1. WC-type RuB: CHGNet 0.3.0 (machine-learned potential) (remark: without LO-TO splitting) highest optical phonon frequency at Γ 317 1/cm
2. L12 TiPt₃: r2SCAN+rVV10 density of states within about 0.2 eV of the Fermi energy 0.356 states/eV per atom, Fermi-surface average of vF 2.856 10⁵ m/s
3. Ag₂PtPd (space group P4/mmm): DFT (PBEsol) atomic volume 15.6 Å³ per atom
4. CdMn2ZrO6 (space group R3): DFT-LDA largest single-site spin moment (m_max) 4.568 μ_B